Computed values

Calculations on the (110) surface of OsAl (Pm-3m) (10.6 Å film) with EV93 yield a density of states within about 0.2 eV of the Fermi level of 0.882 states/eV per atom.
Calculations on the (100) surface of Mg2LaZn4 (I4/mmm) (6.9 Å film) with r2SCAN (remark: doubtful) yield a density of states within about 0.2 eV of the Fermi level of 0.763 states/eV per atom.
Calculations on the (100) surface of Sr2Pd4As3 (I-4m2) (4.3 Å film) with LDA (remark: doubtful) yield a density of states within about 0.2 eV of the Fermi level of 0.735 states/eV per atom.
Calculations on the (100) surface of ScNi2P2 (I4/mmm) (3.7 Å film) with r2SCAN yield a density of states within about 0.2 eV of the Fermi level of 0.778 states/eV per atom.
Calculations on YScSe2 (#164) with MS-PBEl yield a density of states within about 0.2 eV of the Fermi level of 0.624 states/eV per atom and a mean Fermi velocity of 3.889 10⁵ m/s.
With LDA, we obtain for BaSrPdAg (#216) a density of states within about 0.2 eV of the Fermi level of 0.568 states/eV per atom and a mean Fermi velocity of 5.303 10⁵ m/s.
With r2SCAN, we obtain for a (10-10) film of Ti3Ni3GeSi2 (about 10 Å thick (on the ordered crystal's own axes)) a density of states within about 0.2 eV of the Fermi level of 0.675 states/eV per atom.
Calculations on a (110)-oriented surface of Ti2WNi (#123) (8.8 Å thick film) with PBEsol yield a density of states within about 0.2 eV of the Fermi level of 1.241 states/eV per atom.
Calculations on a (110)-oriented surface of Co2Ni3 (#139) (6.9 Å thick film) with HSEsol (remark: doubtful: the run may have ended in a false, metastable or unconverged electronic or spin state) yield a density of states within about 0.2 eV of the Fermi level of 0.151 states/eV per atom, a spin polarisation near the Fermi level of 10.90 % and a largest spin moment on one atom of 2.253 μB.
With vdW-DF2, we obtain for a (110)-oriented surface of WRhPt (#107) (5.8 Å thick film) a density of states within about 0.2 eV of the Fermi level of 0.995 states/eV per atom.
With rev-vdW-DF2, we obtain for the (110) surface of Au2Al (Fm-3m) (8.5 Å film) a density of states within about 0.2 eV of the Fermi level of 0.354 states/eV per atom.
Calculations on a (10-10)-oriented surface of Y6MnAs2 (#189) (20.2 Å thick film) with r2SCAN yield a density of states within about 0.2 eV of the Fermi level of 0.478 states/eV per atom, a spin polarisation near the Fermi level of 16.68 % and a largest spin moment on one atom of 3.856 μB.
With r2SCAN, we obtain for a (11-20)-oriented surface of Sc2NS (#194) (5.0 Å thick film) a density of states within about 0.2 eV of the Fermi level of 0.765 states/eV per atom.
Calculations on the (10-10) surface of ScZr8 (P6/mmm) (7.4 Å film) with r2SCAN yield a density of states within about 0.2 eV of the Fermi level of 1.656 states/eV per atom.
Calculations on a (110)-oriented surface of Ta3Ni2 (#139) (6.7 Å thick film) with r²SCAN+rVV10 yield a density of states within about 0.2 eV of the Fermi level of 1.225 states/eV per atom.
With HSE06, we obtain for a (001)-oriented surface of Au5Ag6Cu (#71) (6.0 Å thick film) (remark: doubtful) a density of states within about 0.2 eV of the Fermi level of 0.303 states/eV per atom.
Calculations on ordered Ba0.75Sr0.25 (#12) with PBEsol (remark: doubtful: it relaxed to a cell whose proportions differ from the given one's by over 8%) yield a density of states within about 0.2 eV of the Fermi level of 1.676 states/eV per atom.
Calculations on the (100) surface of AgIn4 (I4/m) (3.4 Å film) with r2SCAN (remark: doubtful) yield a density of states within about 0.2 eV of the Fermi level of 0.648 states/eV per atom.
With r2SCAN, we obtain for a (100)-oriented surface of Au2Cu2SnBi (#107) (8.4 Å thick film) (remark: doubtful) a density of states within about 0.2 eV of the Fermi level of 0.373 states/eV per atom.
Calculations on Cu3Sn (I4/mmm) with PBEsol yield a density of states within about 0.2 eV of the Fermi level of 0.239 states/eV per atom and a mean Fermi velocity of 9.840 10⁵ m/s.
Calculations on a (100)-oriented surface of Ti5Pd (#65) (6.6 Å thick film) with r2SCAN yield a density of states within about 0.2 eV of the Fermi level of 1.619 states/eV per atom.
With SCAN+rVV10, we obtain for a (11-20)-oriented film of BaAuGa2 (roughly 9 angstroms thick, using the ordered phase's crystallographic axes) a density of states within about 0.2 eV of the Fermi level of 0.484 states/eV per atom.
Calculations on a (010)-oriented surface of La3Pt2NiZnSn2 (#38) (12.9 Å thick film) with vdW-DF2 (remark: doubtful: the average over energy may be far from the value at the Fermi level itself, and can even change the other way) yield a density of states within about 0.2 eV of the Fermi level of 0.738 states/eV per atom.
With PBEsol, we obtain for a (001)-oriented surface of CaRuGa2 (#62) (8.8 Å thick film) a density of states within about 0.2 eV of the Fermi level of 0.611 states/eV per atom.
Calculations on Hf2TiN (#71) with MS0 yield a density of states within about 0.2 eV of the Fermi level of 0.530 states/eV per atom and a mean Fermi velocity of 3.616 10⁵ m/s.
With r2SCAN, we obtain for In3SbTe2 (#164) a density of states within about 0.2 eV of the Fermi level of 0.269 states/eV per atom.
Calculations on Mg4HfAg5 (#123) with HSE06 yield a density of states within about 0.2 eV of the Fermi level of 0.374 states/eV per atom.
Calculations on a (11-20) film of Zr2WVC4 (about 8 Å thick, with Ta for the outermost Zr) with HSE12s (remark: doubtful: the cells may differ in a second way, such as a distortion that only some of them made, so their differences needn't come from the stated change) yield a density of states within about 0.2 eV of the Fermi level of 0.230 states/eV per atom.
With TM, we obtain for a sheet of VSn2Se6 (R-3) (2 layers) (remark: not the ground state; doubtful) a density of states within about 0.2 eV of the Fermi level of 0.279 states/eV per atom.
Calculations on a (001)-oriented surface of V11Fe (#71) (18.6 Å thick film) with HSE06 yield a density of states within about 0.2 eV of the Fermi level of 0.894 states/eV per atom.
With HSE06, we obtain for a (10-11)-oriented surface of Pd2AuSi4 (#166) (10.0 Å thick film) a density of states within about 0.2 eV of the Fermi level of 0.262 states/eV per atom.
Calculations on the (010) surface of Ca6Pt5Ag (Cmmm) (22.0 Å film) with HSE06 (remark: doubtful: the k-mesh, or the interpolation on it, may be too coarse) yield a density of states within about 0.2 eV of the Fermi level of 0.163 states/eV per atom.